Computed values

LaFe2Si (R3m), neutral Si-on-Fe antisite (site 1 of 2), 32-atom cell / r²SCAN / average displacement of first-nearest-neighbor atoms away from the defect site: 0.002 Å / maximum atomic displacement in the host lattice: 0.058 Å
Ca2 Cu1 Pd2 (Immm), neutral missing calcium atom (VCa), cell size N_atoms = 30 / r²SCAN / average displacement of first-nearest-neighbor atoms away from the defect site: -0.023 Å / maximum atomic displacement in the host lattice: 0.242 Å
InGa2P2Sb (Cm), neutral Sb-on-In antisite, 36-atom cell / r²SCAN / average displacement of first-nearest-neighbor atoms away from the defect site: 0.125 Å / maximum atomic displacement in the host lattice: 0.290 Å
Al1 As4 Ga6 Sb3 (Cm), neutral missing gallium atom (VGa) (site 6 of 6), cell size N_atoms = 42 / PBEsol / average displacement of first-nearest-neighbor atoms away from the defect site: -0.296 Å / maximum atomic displacement in the host lattice: 0.711 Å
Mo2 S5 Te1 W1 (P3m1), neutral tungsten on the sulfur site (WS) (site 1 of 5), cell size N_atoms = 63 / r²SCAN+rVV10 / average displacement of first-nearest-neighbor atoms away from the defect site: -0.072 Å / maximum atomic displacement in the host lattice: 0.085 Å
Al2 As1 Ga2 N3 (Cm), neutral arsenic on the gallium site (AsGa) (site 3 of 4), cell size N_atoms = 32 / r²SCAN (remark: doubtful: the result may have an error that comes from the set-up or the analysis) / average displacement of first-nearest-neighbor atoms away from the defect site: 0.197 Å
Ge3Si11 (Cm), neutral Si-on-Ge antisite (site 3 of 3), 28-atom cell / PBEsol / average displacement of first-nearest-neighbor atoms away from the defect site: -0.038 Å / maximum atomic displacement in the host lattice: 0.041 Å
Ag1 Pd1 Zr1 (P63/mmc), neutral silver on the palladium site (AgPd), cell size N_atoms = 36 / r²SCAN (remark: doubtful: the cell's symmetry or starting geometry may have kept it from a lower structure) / average displacement of first-nearest-neighbor atoms away from the defect site: 0.023 Å / maximum atomic displacement in the host lattice: 0.112 Å
Mo6CoPt (P4/mmm), neutral Co-on-Mo antisite (next to 2 Co, 8 Mo and 2 Pt), 32-atom cell / r²SCAN / average displacement of first-nearest-neighbor atoms away from the defect site: -0.079 Å / maximum atomic displacement in the host lattice: 0.155 Å
As5 Ga4 In2 Sb1 (Pm), neutral gallium on the arsenic site (GaAs) (site 3 of 5), cell size N_atoms = 48 / r²SCAN / average displacement of first-nearest-neighbor atoms away from the defect site: -0.043 Å / maximum atomic displacement in the host lattice: 0.153 Å
VHfTaC3 (P3m1), neutral Hf vacancy (site 1 of 2), 48-atom cell / r²SCAN / average displacement of first-nearest-neighbor atoms away from the defect site: 0.038 Å / maximum atomic displacement in the host lattice: 0.188 Å
MgLa7 (Fm-3m), neutral Mg vacancy, 32-atom cell / r²SCAN / average displacement of first-nearest-neighbor atoms away from the defect site: 0.072 Å / maximum atomic displacement in the host lattice: 0.072 Å
Co2 V2 Zn1 (P4/mbm), neutral vanadium on the zinc site, cell size N_atoms = 30 / r²SCAN / average displacement of first-nearest-neighbor atoms away from the defect site: -0.011 Å / maximum atomic displacement in the host lattice: 0.054 Å
ordered Rb0.5K0.5SnBi (P3m1), neutral missing tin atom (VSn) (site 1 of 2), cell size N_atoms = 24 / r²SCAN / average displacement of first-nearest-neighbor atoms away from the defect site: -0.153 Å / maximum atomic displacement in the host lattice: 0.157 Å
C1 N4 V2 W3 (P3m1), neutral missing tungsten atom (Va_W) (site 3 of 3), cell size N_atoms = 40 / r²SCAN / average displacement of first-nearest-neighbor atoms away from the defect site: 0.041 Å / maximum atomic displacement in the host lattice: 0.104 Å
Ti3Pt3GeSi2 (Imm2), neutral Ge vacancy, 36-atom cell / r²SCAN / average displacement of first-nearest-neighbor atoms away from the defect site: 0.009 Å / maximum atomic displacement in the host lattice: 0.040 Å
Ru1 Sn1 U1 (P31m), neutral missing ruthenium atom (VRu) (next to 6 Sn and 3 U), cell size N_atoms = 27 / PBEsol / average displacement of first-nearest-neighbor atoms away from the defect site: -0.049 Å / maximum atomic displacement in the host lattice: 0.187 Å
F6 Mo1 Sr1 (Fm-3m), neutral missing strontium atom (VSr), cell size N_atoms = 32 / r²SCAN / average displacement of first-nearest-neighbor atoms away from the defect site: 0.122 Å / maximum atomic displacement in the host lattice: 0.122 Å
Mg1 Se7 Zn6 (R3m), neutral missing selenium atom (VSe) (site 6 of 7), cell size N_atoms = 42 / r²SCAN / average displacement of first-nearest-neighbor atoms away from the defect site: -0.096 Å / maximum atomic displacement in the host lattice: 0.917 Å
Ag3 Al4 Cu1 La2 (P-4m2), neutral lanthanum on the aluminum site (LaAl) (site 1 of 3), cell size N_atoms = 40 / r²SCAN / average displacement of first-nearest-neighbor atoms away from the defect site: 0.288 Å / maximum atomic displacement in the host lattice: 0.300 Å
Ba2 Ca1 In2 Sb4 (C2/m), neutral missing barium atom (VBa), cell size N_atoms = 36 / r²SCAN (remark: doubtful: a label or description may not fit the structure that was computed) / average displacement of first-nearest-neighbor atoms away from the defect site: -0.036 Å
Co1 Ir1 Zn6 (Pmm2), neutral missing zinc atom (VZn) (site 1 of 4), cell size N_atoms = 32 / r²SCAN / average displacement of first-nearest-neighbor atoms away from the defect site: -0.046 Å / maximum atomic displacement in the host lattice: 0.149 Å
ordered In0.25Ga0.75Se0.5S0.5 (P-3m1), neutral missing indium atom (VIn), cell size N_atoms = 48 / r²SCAN+D3(BJ) / average displacement of first-nearest-neighbor atoms away from the defect site: -0.070 Å / maximum atomic displacement in the host lattice: 0.878 Å
InGa4NAs4 (Cm), neutral Ga-on-As antisite (site 2 of 4), 30-atom cell / r²SCAN / average displacement of first-nearest-neighbor atoms away from the defect site: -0.030 Å / maximum atomic displacement in the host lattice: 0.281 Å
Co1 Pt4 (I4/mmm), neutral platinum on the cobalt site (PtCo), cell size N_atoms = 25 / r²SCAN / average displacement of first-nearest-neighbor atoms away from the defect site: 0.043 Å / maximum atomic displacement in the host lattice: 0.053 Å
Sc4AgCu2Zn (R-3m), neutral Zn vacancy, 32-atom cell / r²SCAN / average displacement of first-nearest-neighbor atoms away from the defect site: -0.061 Å / maximum atomic displacement in the host lattice: 0.081 Å
Ba3Ca (Fm-3m), neutral Ba vacancy (next to 4 Ba and 4 Ca), 32-atom cell / PBEsol / average displacement of first-nearest-neighbor atoms away from the defect site: -0.485 Å / maximum atomic displacement in the host lattice: 1.098 Å
Co6 Fe5 Si1 (Immm), neutral missing cobalt atom (VCo) (14-fold site), cell size N_atoms = 24 / r²SCAN / average displacement of first-nearest-neighbor atoms away from the defect site: -0.029 Å / maximum atomic displacement in the host lattice: 0.110 Å
Cd2 Cu1 Ga1 Te4 (I-42m), neutral gallium on the copper site (GaCu), cell size N_atoms = 32 / r²SCAN / average displacement of first-nearest-neighbor atoms away from the defect site: 0.095 Å / maximum atomic displacement in the host lattice: 0.110 Å
As2 Ga3 P1 (P3m1), neutral missing gallium atom (VGa) (site 4 of 6), cell size N_atoms = 36 / r²SCAN / average displacement of first-nearest-neighbor atoms away from the defect site: -0.246 Å / maximum atomic displacement in the host lattice: 0.251 Å
Mo1 Nb1 P3 Ta1 (Amm2), neutral molybdenum on the tantalum site (MoTa), cell size N_atoms = 30 / r²SCAN / average displacement of first-nearest-neighbor atoms away from the defect site: -0.028 Å / maximum atomic displacement in the host lattice: 0.029 Å
Ga2Al3As5 (C2), neutral Al vacancy (site 1 of 2), 40-atom cell / r²SCAN / average displacement of first-nearest-neighbor atoms away from the defect site: -0.070 Å / maximum atomic displacement in the host lattice: 0.080 Å